DFT results

r²SCAN molecular dynamics run on initially clean Ge(100)-p(2×2) (asymmetric dimers) with 1.6 F/nm² added, recoil ejection of GeF from the surface, single trajectory, recoil energy 5.713 eV, whole GeF group kicked along the outward surface normal, 3 Ge–Ge bonds to the surface, group's Ge atom 1.68 Å below the topmost atom, 1.28 nm² cell, 0 K finished: mag. moment on the GeF (atomic spheres, 176.94 fs) = 0.26 Bohr magnetons, mag. moment on the GeF (atomic spheres, 225.97 fs) = 0.33 Bohr magnetons